Task: estimate the RPBE on rescaled r2SCAN geometries result for a free-standing [111] NW (diameter 0.65 nm) of nickel monoaluminide [Pm-3m] (14 atoms per unit cell, composition Al7Ni7, T = 300 K, transport along the wire axis) (remark: not checked against measurements).
Answer: ballistic conductance 4.77 G₀, ballistic conductance per cross-sectional area 1.08 ×10¹⁵ S/m², ratio to the bulk's ballistic conductance per area 1.03 and ratio to the bulk's conductivity (at the same constant relaxation time) 0.825

Q: What does r²SCAN give for a free-standing 0.57 nm diameter [001] nanowire of NiSi [Pnma] (12 atoms per repeat, as Ni6Si6, 300 K, current along the wire) (remark: not checked against measurements; partly reconstructed from the ideal cut; magnetic here, unlike the bulk, perhaps spuriously; functionals differ widely on its moments; its moments gain little, and may vanish with more k-points)?
A: The ballistic conductance is 1.13 G₀, the ballistic conductance per cross-sectional area is 0.343 ×10¹⁵ S/m², the ratio to the bulk's ballistic conductance per area is 0.682, the ratio to the bulk's conductivity (at the same constant relaxation time) is 0.285 and the share of the ballistic conductance in the majority spin channel is 55 %.